At the r2SCAN level, double perovskite Ca2ScTaO6 shows a B0 of 169 GPa. According to r2SCAN+rVV10, Rb3CeSc3Se8 (R-3m) has a formation enthalpy of -1.86 eV atom⁻¹. According to r2SCAN, Nb5Ga4 (P63/mcm) has a Re(ε) at 633 nm of -0.57 and an imaginary relative permittivity (2nk) at 633 nm of 22. At the r2SCAN+rVV10 level, C10H12N2O7 (P1, #1) shows a stiffness coefficient c11 of 39.1 GPa, a stiffness coefficient c12 of 15.6 GPa, a stiffness coefficient c13 of 27.8 GPa, a stiffness coefficient c22 of 45.4 GPa, a stiffness coefficient c23 of 12.0 GPa and a stiffness coefficient c33 of 37.8 GPa. At the r2SCAN+rVV10 level, Tl3PrSm2Se6 (C2/m) shows a volume of 30.0 A^3/atom. According to r2SCAN, Zr3ZnAl3Ge2 (P-62m) has a volume of 17.3 A^3/atom. At the r2SCAN+rVV10 level, BaUP2S8 (P42/mbc, #135) shows an absolute value of the spin moment μS at the U site (SOC included) of 1.79 Bohr magnetons and a total spin moment (SOC included) of 1.88 μB per formula unit. At the r2SCAN level, CaNi4P3 (P4/mmm, #123) shows a ρ × λ (worst axis) of 13.9 ×10⁻¹⁶ Ω m². According to r2SCAN shifted to the HSE06 gap, LaBiSnO6 (P-31c, #163) has a refractive index at 589 nm (E ⊥ c) of 2.06 and a real part of the refractive index for E ∥ c at 589 nm of 2.00. At the r2SCAN level, Hf2Pd3Cu3 (R32, #155) shows a density of states at the Fermi level with spin-orbit coupling of 0.45 per eV per atom. According to r2SCAN, Ba6ZnIn3 (P21/m, #11) has a mean Ba Bader volume of 34.7 Å³, a mean Zn Bader volume of 44.3 Å³ and a mean In Bader volume of 49.7 Å³. At the r2SCAN level, Ti3Ir2In3 (P-62m) shows a lightness (L*) of 79, a color coordinate a* of 1, a CIELAB yellow-blue coordinate b* of 4 and a C* of 4. At the r2SCAN shifted to the HSE06 gap level, ordered Cs0.75Rb0.25F (I4/mmm, #139) shows a zero-frequency electronic refractive index of 1.50, an ε∞ of 2.25, a real part of the complex refractive index at 589 nm of 1.51, a Δn (long-wavelength limit) of 0.000, a birefringence at a wavelength of 589 nm of 0.001 and a Vd of 78. At the r2SCAN level, V4CP2 (P-62m, #189) shows a magnetization M of 0.03 μB/atom. At the r2SCAN level, La5MgAl3 (P63/mcm, #193) shows a D_calc of 4.98 g/cm3. At the HSE06 level, Fr4H3F (Pm-3m, #221) shows a computed E_gap of 2.67 eV. According to r2SCAN+rVV10, RbK(OH)Br (P21/m) has a conduction-band density-of-states effective mass of 0.41 m₀, a conduction-band effective DOS at 300 K of 6.6e+18 cm⁻³, an energy separation to the next conduction band of 1.58 eV, an effective mass of a hole (m*h) of 20 m₀, a hole density-of-states effective mass of 26 m₀ and a Nv at 300 K of 3.3e+21 cm⁻³. According to r2SCAN, Ta5Ni4As4 (I4/m, #87) has a 450 nm reflectance of 50 %, a 550 nm reflectance of 51 %, a 633 nm reflectance of 52 % and a 650 nm reflectance of 52 %. At the r2SCAN level, La8YIn2 (Immm) shows an EFG Vzz (Y) of -6.59 ×10²¹ V/m², an asymmetry parameter of the electric field gradient at Y of 0.39, an EFG Vzz (In) of 4.56 ×10²¹ V/m², an asymmetry parameter of the electric field gradient at In of 0.55, a magnitude of e²qQ/h at the In site of 85.2 MHz and a max. NQR freq. (In) of 13.8 MHz. At the r2SCAN level, Ca2Pd6Ge (C2/m, #12) shows a N(EF) of 0.25 per eV per atom. According to r2SCAN, CeRhIrGe2 (P4/nmm, #129) has an absolute value of the spin moment μS at the Ce site (SOC included) of 0.80 Bohr magnetons. According to r2SCAN, CuMoC2O4NH5 (P-1) has a N 2p orbital occupancy per atom of 3.8, a centre of gravity of the occupied N 2p states with respect to the top of the valence band of -5.72 eV, a H 1s orbital occupancy per atom of 0.6, a centre of gravity of the occupied H 1s states with respect to the top of the valence band of -5.65 eV, a Cu 3d orbital occupancy per atom of 9.2 and a centre of gravity of the occupied Cu 3d states with respect to the top of the valence band of -1.92 eV. At the r2SCAN level, Ca4PdGa (C2/c) shows a formation enthalpy of -0.43 eV atom⁻¹. According to r2SCAN, Ti6NbIr5 (Immm, #71) has a volume-specific absorption cross-section σ_abs/V of a small sphere in H₂O (400–700 nm) of 11 μm²/μm³ and a volume-specific absorption cross-section σ_abs/V of a small sphere in H₂O (700–1350 nm) of 3.2 μm²/μm³.